Computed values

r2SCAN on r2SCAN+rVV10 geometries run on α-cristobalite SiO2 (101) with silanol number αOH = 4.9 nm⁻² (single silanols), Sb atom (in ClSb; bonded to Cl, and to O of the surface) of the adsorbed product of the step O-SbCl2* + H → O-SbCl* + HCl (earlier: SbCl3 binds at O-H and loses Cl as HCl), surface coverage 0.61 nm⁻² (remark: the product may have lower forms) finished: Bader atomic charge q(Sb) in the electronic ground state = 1.29 e, Sb atomic spin moment (ground state) = 0.46 μB
r2SCAN meta-GGA run on an extra Sb atom in amorphous Ru72B28, relaxed from the largest voids, mean over sites (remark: a learned potential made the glass) finished: QB(Sb) at the TS of the lowest-Ea hop = 0.55 e, QTAIM atomic volume of Sb at the saddle point of the hop with the smallest migration barrier = 15.5 Å3, magnetic moment of Sb at the saddle point of the lowest-barrier hop = 0 μB, nearest-neighbor distance of Sb at the saddle point of the lowest-barrier hop = 2.47 Å
r2SCAN meta-GGA run on Sb interstitial in a-SiBCN with 8% H, in the 0 charge state, mean over the most stable site of each cell (remark: the glass is a bond-switching model; the guest binds to a flaw of the glass in some cells; an electronic state is unsure) finished: net atomic charge of Sb from Bader analysis = 0.51 e, N↑ − N↓ = 1 μB
r2SCAN meta-GGA run on cubic niobium carbide [Fm-3m], Sb diffusion via vacancies, on the C sublattice, in a pair with one C vacancy finished: Bader atomic charge of antimony in the transition-state configuration = -0.22 e, magnetic moment of Sb at the transition state = 0 μB, relaxation volume at the saddle point = 24.8 Å3, minimum Sb-C distance at the transition state = 2.10 Å, minimum Sb-Nb distance at the transition state = 2.53 Å
r2SCAN meta-GGA run on orthorhombic titanium monosilicide [Pnma], Sb diffusion via vacancies, replacing silicon, paired with a silicon vacancy, with b < c < a finished: Bader atomic charge of antimony in the transition-state configuration = -1.17 e, magnetic moment of Sb at the transition state = 0.01 μB, relaxation volume at the saddle point = 17.2 Å3, minimum Sb-Si distance at the transition state = 2.53 Å, minimum Sb-Ti distance at the transition state = 2.71 Å